Formula; Space group; Case; Theory; Remark; Result; experiment
SnAsF; F-43m; at 1.5 GPa; r2SCANh; doubtful: the run may have ended in a false, metastable or unconverged electronic or spin state; theoretical band gap E_g 0.26 eV; -
Fe3Co10Pd; P3m1; -; SevenNet-l3i5 (machine-learned potential); -; min. optical phonon freq. at Γ (imag. as negative) 35.46 cm^-1; -
VPtS4; P2/m; at a pressure of 0.5 GPa; PBE+D3(BJ); -; average volume per atom 17.2 Å3/atom; -
Si3CGe2; Imm2; under biaxial strain of +4.5% in the (001) plane; rSCAN; -; density of states within about 0.2 eV of the Fermi energy 0.067 states/eV per atom; -
Ti3CrMo2N6; P-6; +0.75% biaxial strain in the (0001) plane; PBEsol; -; "density of states within about 0.4 eV of the Fermi energy 0.313 states/eV per atom; spin polarization ratio near the Fermi energy 21.09 %; largest on-site spin moment 0.531 μB; energy relative to the unstrained structure 2.049 meV/atom; mean in-plane stress σ_∥ (positive = tensile) 4.623 GPa"; -
Au3In4Sn2; P-3m1; uniaxial [0001] strain of +0.75%; PBEsol; -; average volume per atom 23.8 Å3/atom; -
CsTlBr3; Pm-3m; uniaxial [110] strain of +3%; PBE+D4; -; average volume per atom 40.0 Å3/atom; -
Ti7C2N5; C2/m; C2/m order with 43% unlike pairs; PBEsol; -; "D_calc 5.358 g cm⁻³; mean nearest-neighbour (NN) spacing 2.100 angstrom; lattice constant a 9.482 angstrom; b-axis lattice constant 4.225 angstrom; c-axis lattice parameter 6.706 angstrom; β angle of the conventional unit cell 98.10 deg"; -
CdSnN2; R3m; -; PBEsol; -; "D_calc 6.831 g cm⁻³; mean nearest-neighbour (NN) spacing 2.088 angstrom; lattice constant a 3.522 angstrom; c-axis lattice parameter 17.59 angstrom; average distance from the Sn site to the atoms in its nearest-neighbour shell 1.998 angstrom"; -
Hg3S2Se; P3m1; at 3 GPa; PET-OMat-S (machine-learned potential); -; "isotropic shear modulus μ (Hill approximation) 15.44 GPa; modulus of elasticity (Hill average) 42.69 GPa; single-crystal elastic constant C11 87.54 GPa; single-crystal elastic constant C12 48.80 GPa; single-crystal elastic constant C13 44.70 GPa; single-crystal elastic constant C33 93.09 GPa"; -
rock-salt SnSb; Fm-3m; -; AM05; -; ΔE_f -0.01 eV per atom; -
baddeleyite TiO2; -; under biaxial strain of -1% in the (010) plane; revPBE; -; effective mass of electrons 1.55 m_e; unstrained TiO2 (anatase, I41/amd): electron mass = 1 m_e (smallest effective mass, slightly oxygen-deficient)